{"compound": "CoPd", "space_group": "R-3m, rhombohedral", "system": "(11-20) slab, slab thickness = 5.4 Å", "method": "DFT (LDA)", "density of states within about 0.2 eV of the Fermi level [states/eV per atom]": 1.371, "spin polarisation near the Fermi level [%]": -79.52, "largest spin moment on one atom [μB]": 2.033}
{"compound": "TiFeS2", "space_group": "P-3m1", "system": "(10-10) surface, 11.6 Å film", "method": "DFT (PBE)", "work function [eV]": 4.61}
{"compound": "Al2PAs", "space_group": "P3m1, trigonal", "method": "PET-OMat-S (machine-learned potential)", "volume [Å³ per atom]": 22.2}
{"compound": "Al2Ga2As3Sb", "space_group": "Pmm2, orthorhombic", "method": "GFN1-xTB (tight binding)", "longitudinal speed of sound in a polycrystal [km/s]": 4.458, "transverse speed of sound in a polycrystal [km/s]": 2.254, "elastic Debye temperature [K]": 261.3}
{"compound": "Al3Ga3As4Sb2", "space_group": "Cm, monoclinic", "method": "PET-OMat-S (machine-learned potential)", "shear modulus (Hill average) [GPa]": 35.13, "Young's modulus (Hill average) [GPa]": 87.31, "highest zone-centre vibration of the computed cell [cm⁻¹]": 335.6, "energy of mixing from Al3As2Sb and Ga3As2Sb in the Imm2 structure [meV/atom]": 1.156, "Poisson's ratio (Hill average)": 0.243, "Vickers hardness (empirical estimate) [GPa]": 5.304}
{"compound": "NaLiNb2O6", "space_group": "R3, rhombohedral", "system": "neutral antisite niobium on the sodium sublattice (Nb_Na), 40-atom supercell, referenced to the pure elements", "method": "DFT (PBE)", "remark": "doubtful: it includes the strain energy of another functional's geometry", "formation energy [eV]": 2.15}
{"compound": "Y3TlZnAs2P2", "space_group": "Cmm2, orthorhombic", "method": "DFT (PBEsol)", "formation energy [eV per atom]": -0.73}
{"compound": "GaAlAs2", "space_group": "P-4m2, tetragonal", "system": "silicon incorporated on the aluminum sublattice (Si_Al), 1-in-8 doping, with +2% equibiaxial strain parallel to (001)", "method": "PBE+D3", "remark": "doubtful: it includes the strain energy of another functional's geometry", "substitution energy [eV]": 1.71}
{"compound": "HfFeGe", "space_group": "P31m", "system": "neutral Ge vacancy (next to 6 Fe and 3 Hf), 27-atom cell", "method": "DFT (PBEsol)", "mean outward shift of the defect site's first shell of neighbours [Å]": -0.140, "largest shift of a host atom [Å]": 0.597}
{"compound": "Tl2Ti2AsPSe10", "space_group": "Cm, monoclinic", "method": "AM05", "calculated band gap [eV]": 0.72}
{"compound": "GaBSb2", "space_group": "R3m, rhombohedral", "system": "(11-20) slab, slab thickness = 8.1 Å", "method": "DFT (PBE)", "ionization potential [eV]": 4.61}
{"compound": "LaIrIn5", "space_group": "P4/mmm, tetragonal", "system": "neutral lanthanum vacancy defect (Vac_La), 28-atom supercell", "method": "DFT (PBE)", "density of states within about 0.4 eV of the Fermi level [states/eV per atom]": 0.426}